Calculated properties

We ran r2SCAN with spin–orbit coupling on C$_{14}$H$_{14}$AgClN$_4$O$_6$ in No. 15 and found that its spin-orbit-induced spin splitting in the valence band is 0.00 meV, its valence-band spin-splitting strength α$_v$ is 0.00 eV Å, its spin splitting of the conduction band is 0.00 meV and its conduction-band spin-splitting constant α is 0.00 eV Å.
We ran r2SCAN+U on Cu$_2$FeTi$_3$(PO$_4$)$_6$ in No. 1 and found that its degree of transport spin polarisation is 100 %.
We ran r2SCAN+U on MnCr$_2$IrO$_8$ in No. 65 and found that its fractional change in magnetic moment per fractional change in volume is 1.08 and its bulk modulus is 234 GPa.
We ran r2SCAN+U on Co$_2$FeF$_6$ in No. 136 and found that its Co–F nearest-neighbor distance is 2.01 angstrom and its Fe–F nearest-neighbor distance is 2.02 angstrom.
When ZrBi$_3$ in No. 63 is calculated with r2SCAN+rVV10, the absorptive part of the interband relative permittivity at 3 eV is 20 and the absorptive part of the interband relative permittivity at 5 eV is 8.6.
We ran r2SCAN+rVV10 on LaSbTe in I4/mmm and found that its La 5d PDOS per atom integrated over occupied states is 2.0, its La 4f PDOS per atom integrated over occupied states is 0.2, its lanthanum 4f band centre (filled states only, Fermi level at zero) is -1.39 eV, its Sb 5s PDOS per atom integrated over occupied states is 1.7, its antimony 5s band centre (filled states only, Fermi level at zero) is -8.97 eV and its Sb 5p PDOS per atom integrated over occupied states is 3.4.
When Ba$_2$NiGa$_7$ in No. 115 is calculated with DFT (r2SCAN), the shortest Ga–Ga distance is 2.55 angstrom, the Ni–Ga nearest-neighbor distance is 2.55 angstrom and the Ba–Ga nearest-neighbor distance is 3.42 angstrom.
When Ta$_2$NiIr in No. 139 is calculated with DFT (r2SCAN) (remark: metallic, and in good metals electrons carry most of the heat), the Pugh's ratio B/G is 2.92, the speed of sound (longitudinal) is 4.70 km/s, the transverse speed of sound is 2.28 km/s, the average sound velocity is 2.56 km/s, the Debye characteristic temperature is 309 K and the κ$_{min}$ is 0.85 W/mK.
We ran r2SCAN with spin–orbit coupling on Zr$_2$MnFe in No. 225 and found that its magnetization due to electron spin is 0.64 T.
We ran DFT (r2SCAN) on Hf$_4$AuC$_2$Bi in No. 187 and found that its product of resistivity and electron mean free path along the least favourable axis is 18.8 ×10⁻¹⁶ Ω m².
When C16H16N2O2S in P-1 is calculated with r2SCAN+rVV10, the m$_e$* at 6° from the (100) plane normal is 3.6 m0, the electron mass 8° off the c-axis is 9.2 m0 and the electron effective mass at 8° from the normal to the ac plane is 30 m0.
When SrPd$_4$SnAs$_2$ in No. 123 is calculated with DFT (r2SCAN), the Drude plasma frequency is 4.54 eV, the root-mean-square Fermi velocity is 6.35 ×10⁵ m/s, the figure of merit ρ$_{0λ}$ is 15.4 ×10⁻¹⁶ Ω m², the lowest Drude plasma frequency is 3.74 eV, the highest plasma frequency ω$_p$ in any direction is 4.90 eV and the best-axis ρλ is 13.3 ×10⁻¹⁶ Ω m².
We ran r2SCAN+rVV10 on Er7C2NI12 in P-1 and found that its shortest C–C distance is 1.43 angstrom, its Er–N nearest-neighbor distance is 2.13 angstrom, its Er–C nearest-neighbor distance is 2.18 angstrom and its Er–I nearest-neighbor distance is 2.92 angstrom.
We ran DFT (r2SCAN) on BaMg5Au3 in Cmcm and found that its shear modulus G is 18.5 GPa, its Young modulus is 49.7 GPa, its Poisson ratio is 0.34, its D$_{calc}$ is 6.62 g/cm3, its bulk modulus is 52.2 GPa and its universal anisotropy is 0.48.
When AgPtAuF$_6$ in No. 163 is calculated with hybrid DFT (HSE06), the calculated lowest direct bandgap is 2.68 eV, the bandgap calculated with spin–orbit coupling (SOC) is 2.31 eV and the calculated spin-orbit-corrected direct band-gap energy is 2.31 eV.
When Ca$_2$RhIr$_3$As$_4$ in No. 115 is calculated with DFT (r2SCAN), the Bader partial charge averaged over Ca sites is 1.43 e, the Bader partial charge averaged over Rh sites is -0.29 e, the Bader partial charge averaged over Ir sites is -0.77 e and the Bader partial charge averaged over As sites is -0.06 e.
We ran DFT (r2SCAN) on ZrPdAl in No. 190 (remark: metallic, and in good metals electrons carry most of the heat) and found that its Pugh's ratio B/G is 2.37, its speed of sound (longitudinal) is 5.69 km/s, its transverse speed of sound is 2.96 km/s, its average sound velocity is 3.31 km/s, its Debye characteristic temperature is 379 K and its κ$_{min}$ is 0.95 W/mK.
We ran DFT (r2SCAN) on FePd$_2$Au in No. 123 and found that its fractional change in magnetic moment per fractional change in volume is 0.20 and its bulk modulus is 168 GPa.
When CsYSnI$_6$ in No. 149 is calculated with r2SCAN+rVV10, the electric field gradient V$_{zz}$ at Cs is -0.71 ×10²¹ V/m², the η$_Q$(Cs) is 0.00, the abs(C$_Q$) for Cs is 0.059 MHz, the maximum cesium nuclear quadrupole resonance (NQR) frequency is 0.013 MHz, the electric field gradient V$_{zz}$ at Y is -1.02 ×10²¹ V/m² and the η$_Q$(Y) is 0.00.
When Ni$_3$Ir in No. 62 is calculated with DFT (r2SCAN), the shear modulus G is 110 GPa, the Young modulus is 287 GPa, the Poisson ratio is 0.30, the D$_{calc}$ is 13.1 g/cm3, the bulk modulus is 244 GPa and the universal anisotropy is 0.24.
We ran DFT (r2SCAN) on Y$_6$Ni$_2$S in No. 14 and found that its μ_0M_s is 0.067 T and its degree of spin polarisation at the Fermi energy is 11 %.
When Sr$_3$Rh$_2$O$_7$ in No. 139 is calculated with DFT (r2SCAN), the electric field gradient V$_{zz}$ at Rh is -3.30 ×10²¹ V/m² and the η$_Q$(Rh) is 0.00.
We ran DFT (r2SCAN) on Ba2Pt6GaB in R-3m and found that its unscreened free-electron (Drude) plasma energy is 3.34 eV, its smallest eigenvalue of the unscreened plasma frequency tensor is 1.96 eV, its lowest plasmon energy is 12.31 eV, its solar energy absorption of an opaque layer is 45 %, its fraction of daylight transmitted by a 10-nm-thick film is 26 % and its spectral width of the hyperbolic regime is 0.00 eV.
We ran DFT (r2SCAN) on Fe$_3$Ni$_4$Zn in No. 47 and found that its spectral width of the hyperbolic regime is 0.00 eV and its average interband contribution to Im(ε) in the 800–2500 nm range is 34.